Computed values

YTa2Rh3 (space group P4/mmm) was studied in HSEsol, where its cell volume per atom equals 17.2 A^3/atom.